Simulation summary

Formula & Symmetry & Case & Method & Remark & Result \\
\hline
GeIr$_{2}$Te$_{3}$ & P2$_{1}$ & temperature: 300 & Boltzmann equation in PET-MAD, on a structure that the potential relaxed and DFT didn't & without scattering by electrons & average lattice thermal conductivity at 300 K from the Boltzmann transport equation with a machine-learned potential 14.19 W/m-K; lattice thermal conductivity along the most conductive direction at 300 K from the Boltzmann transport equation with a machine-learned potential 15.10 W/m-K; κ$_{L}$ along the lowest-κ direction at 300 K (MLIP, BTE) 13.23 W/m-K; ratio of maximum to minimum directional lattice thermal conductivity at 300 K from the Boltzmann transport equation with a machine learning interatomic potential 1.14; isotopically pure mean κ$_{L}$ at 300 K (MLIP, BTE) 14.70 W/m-K; lattice thermal conductivity κ$_{a}$ at 300 K (Boltzmann transport, ML potential) 14.44 W/m-K \\
LiBa$_{2}$InTe$_{3}$ & P3m1 & - & r²SCAN+rVV10 & - & volume per atom 38.4 Å3/atom \\